DFT results

PtIn6Ga2O8 (Fm-3m) | DFT (r2SCAN) | electron effective mass m* 0.14 m_e
Y3In5O12 (Ia-3d) | DFT (r2SCAN) | electron effective mass m* 0.32 m_e